Computed values

Formula, Case, Functional, Remark, Specific resistance added to the clean boundary's [fΩ m²], Specific resistance [fΩ m²], Mean electron reflection probability [%], Landauer conductance per area [×10¹⁵ S/m²]
Mg at the Σ9 (221)[1-10] symmetric tilt grain boundary in bcc Mo, "substituting for Mo, 3.36 solute atoms per nm²", r2SCAN + Landauer transport, this method missed its lab check on pure metals' clean boundaries; may not be converged, 0.218, 1.11, 57.1, 0.5139
Ru at the Σ3 (112)[1-10] symmetric tilt grain boundary in fcc Ir, "substituting for Ir, 5.52 solute atoms per nm²", LAK + Landauer transport, the same calculation in r2SCAN missed its lab check on pure metals' clean boundaries; the solute hardly binds there; the solute's site lies off the boundary plane; may not be converged, 0.052, 0.655, 56.3, 0.8597
Ru at the Σ3 (111)[1-10] STGB in bcc W, "W-site substitution, solute areal density 1.44 nm⁻²", PBEsol + Landauer transport, the same calculation in r2SCAN missed its lab check on pure metals' clean boundaries; may not be converged, -0.010, 1.40, 56.6, 0.4033